orthorhombic titanium disilicide (space group Cmcm, #63), freestanding 1.14 nm thick membrane with (110) surface orientation, made, 20 atomic layers, both faces Si-terminated and cut 0.40 Å above the next Si layer by r²SCAN → N(EF) 0.447 states/(eV atom)
ZrN (space group Fm-3m), randomly placed S atoms on N sites, 2.9 per 100 lattice sites, or 6% of the N sites by r²SCAN on PBEsol geometries → N(EF) 0.32 states/(eV atom)
tetragonal titanium trialuminide (space group I4/mmm, #139), free-standing wire, 1.06 nm across and running along [001],, D022 structure, 48 atoms per repeat, as Al36Ti12 by r²SCAN (remark: partly reconstructed from the ideal cut; magnetic here, unlike the bulk, perhaps spuriously; functionals differ widely on its moments; another spin state competes) → N(EF) 0.414 states/(eV atom)
structurally amorphous Ni36Al24N40, melt-quenched, begun with parallel moments by LDA on PBEsol geometries (remark: some light atoms bonded to each other; its elements have begun to separate, so it may depend on the cell's size; not fully relaxed; a learned potential made the glass) → DOS at the Fermi level 0.47 states/(eV atom)
cubic ruthenium aluminide (space group Pm-3m, #221), random substitution of ruthenium by silver, 2.8 per 100 lattice sites, or 6% of the Ru sites by r²SCAN on PBEsol geometries → N(EF) 0.71 states/(eV atom)
cubic copper (space group Fm-3m, #225), freestanding 1.14 nm thick membrane with (110) surface orientation, made, 9 atomic layers, with 5.5 F atoms/nm² adsorbed in an ordered layer on the top face by r²SCAN → density of states at the Fermi energy per conductor atom 0.309 states/(eV atom)
hexagonal rhenium (space group P63/mmc, #194), free-standing wire, 1 nm across and running along [0001],, 24 atoms per repeat by RPBE on rescaled r²SCAN geometries → N(EF) 1.12 states/(eV atom)
orthorhombic palladium monosilicide (space group Pnma, #62), freestanding 0.84 nm thick membrane with (100) surface orientation, made, 12 atomic layers, both faces Si-terminated and cut 0.97 Å above the next Pd layer by PBEsol + non-self-consistent spin-orbit coupling on rescaled r²SCAN geometries → N(EF) 0.287 states/(eV atom)
cubic titanium nitride (space group Fm-3m, #225), freestanding 1.06 nm thick membrane with (100) surface orientation, made, 5 atomic layers, with 5.6 F atoms/nm² adsorbed in an ordered layer on the top face by PBEsol on rescaled r²SCAN geometries → density of states at the Fermi energy per conductor atom 0.466 states/(eV atom)
hexagonal ruthenium (space group P63/mmc, #194), random substitution of ruthenium by antimony, 12.0 per 100 lattice sites by LDA on PBEsol geometries → N(EF) 0.85 states/(eV atom)
orthorhombic zirconium disilicide (space group Cmcm, #63), freestanding 0.99 nm thick membrane with (010) surface orientation, made, 6 atomic layers, both faces Si-terminated and cut 2.14 Å above the next Zr layer by PBEsol on rescaled r²SCAN geometries → N(EF) 0.953 states/(eV atom)
cubic tantalum nitride (space group Fm-3m, #225), freestanding 0.47 nm thick membrane with (110) surface orientation, made, 3 atomic layers by PBEsol on rescaled r²SCAN geometries (remark: functionals differ widely on its moments) → N(EF) 0.583 states/(eV atom)
cubic scandium trialuminide (space group Pm-3m, #221), random substitution of aluminum by germanium, 2.9 per 100 lattice sites, or 4% of the Al sites by r²SCAN on PBEsol geometries → N(EF) 0.32 states/(eV atom)
tetragonal copper dialuminide (space group I4/mcm, #140), random substitution of aluminum by sulfur, 6.2 per 100 lattice sites, or 9% of the Al sites by GGA-PBEsol (remark: many defects may have changed form on relaxing) → N(EF) 0.30 states/(eV atom)
orthorhombic nickel monosilicide (space group Pnma, #62), freestanding 1.11 nm thick membrane with (001) surface orientation, made, 16 atomic layers, both faces Si-terminated and cut 0.59 Å above the next Ni layer, with 5.9 O atoms/nm² adsorbed in an ordered layer on the top face by r²SCAN → density of states at the Fermi energy per conductor atom 0.314 states/(eV atom)
orthorhombic AlCu3 (space group Pmmn, #59), freestanding 1.26 nm thick membrane with (100) surface orientation, made, with the a axis shorter than b, 6 atomic layers by RPBE on rescaled r²SCAN geometries → N(EF) 0.380 states/(eV atom)